First-principles data

Compound  Symmetry  Case  Functional  Largest displacement of a host atom [angstrom]
ordered In0.5Ga0.25Al0.25Sb  Pm  neutral interstitial antimony (Sb_i), 32-atom host supercell  PBE  1.800